First-principles data

Q: What does rev-vdW-DF2//r2SCAN+rVV10 give for an inhibitor layer of butyl(dimethylamino)dimethylsilane (bound by SiMe2(nBu)(NMe2) → SiC8H20N* + ½ H2) on pristine Cu(111) (A = 1.48 nm² per cell) (remark: r2SCAN+rVV10 missed its lab check on layers' densities and losses)?
A: The reaction energy per added molecule from 0 to 0.7 per nm² is -0.22 eV, the reaction energy per added molecule from 0.7 to 1.3 per nm² is -0.31 eV and the reaction energy per added molecule from 1.3 to 2 per nm² is 0.43 eV.

Q: What does ωB97M-V//ωB97X-D3(BJ) give for the gas-phase dissociation HfCl4(NHMe2)⁺ (in loosely held pieces) → HfCl3(NHMe2) + Cl⁺ (remark: not checked against measurements)?
A: The energy change on dissociation at 0 K is 9.15 eV.

Q: What does one-shot HSE06 on r2SCAN+rVV10 orbitals and geometries give for a substrate-free Hf0.5Zr0.5O2 film 8 cation layers thick, cut parallel to the (011) plane of the monoclinic P21/c crystal (4 H2O adsorbed on each side of the slab per 38 Å² cell, alternating Hf and Zr cation planes) (remark: this method missed its lab check; some molecules are loosely bound and turn easily; sensitive to the arrangement of H; the k-mesh can miss a band edge)?
A: The ionization energy from the bulk VBM at the surface with the higher vacuum level is 6.04 eV and the ionization energy from the bulk VBM at the surface with the lower vacuum level is 5.99 eV.

Q: What does r²SCAN give for an O atom (neighbours Ga at 1.86 Å (which has 3 O), Zn at 1.98 Å (4 O), Zn at 2.14 Å (4 O), Zn at 2.22 Å (4 O); 2.78 Å from the defect) at an O vacancy (charge +1; the missing O was bonded to 1 Ga and 2 Zn; nearest metals Ga at 1.7 Å, Zn at 1.9 Å, Zn at 2.3 Å, Zn at 3.3 Å and Zn at 3.6 Å) in non-crystalline Ga-Zn oxide of metal composition Ga:Zn = 1:5 (remark: a learned potential made the glass; the structure isn't a minimum in HSE06; this form is never the stable one in HSE06)?
A: The s-orbital spin population in the atom's PAW sphere is 0.004 electrons and the p-electron spin moment of the atom within its PAW sphere is 0.058 electrons.